At the r2SCAN+rVV10 with HSE06 band edges level, Pt(111) on TeO$_2$(100) shows a barrier height Φ$_{Bn}$ of 2.44 eV.

At the r2SCAN+rVV10 level, a double perovskite Ca$_3$WO$_6$(001)/cubic SrTiO$_3$(110) stack, fit 2 shows an interfacial work of separation of 1.54 J/m², a shortest interatomic distance across the interface of 1.87 angstrom and an interfacial dipole of -2.20 eV.

According to r²SCAN, the Ga$_2$AsSb(001)/ScAs interface has a specific interfacial energy of 1.11 J/m².

According to r2SCAN+rVV10, monoclinic Ge$_3$AsP$_2$ (C2/m, monoclinic) has an atomic volume of 22.2 A^3/atom.

At the r2SCAN+rVV10 level, a face-centered cubic Pb(100)/tetragonal SnO$_2$(100) stack (remark: this method failed a lab check: work of separation) shows an interfacial work of separation of 0.765 J/m².

According to r2SCAN+rVV10 with HSE06 band edges, the trigonal CaCd$_2$Sb$_2$(10$\bar{1}$1)/scheelite ZrGeO$_4$(103) heterojunction has an E$_v$(CaCd$_2$Sb$_2$) - E$_v$(ZrGeO$_4$) of 3.30 eV and an E$_c$(CaCd$_2$Sb$_2$) - E$_c$(ZrGeO$_4$) of -1.94 eV.

According to r2SCAN+rVV10 with HSE06 band edges, R-3m Ba3Nb2O8(0001) on P63/mmc MoSe2(0001) has an E$_v$(Ba$_3$Nb$_2$O$_8$) - E$_v$(MoSe$_2$) of -0.314 eV and an E$_c$(Ba$_3$Nb$_2$O$_8$) - E$_c$(MoSe$_2$) of 4.47 eV.

At the r2SCAN+rVV10 with HSE06 band edges level, the orthorhombic GaO$_2$H(100)/cubic PbSe(100) heterojunction shows an E$_v$(GaO$_2$H) - E$_v$(PbSe) of -4.41 eV and an E$_c$(GaO$_2$H) - E$_c$(PbSe) of 0.801 eV.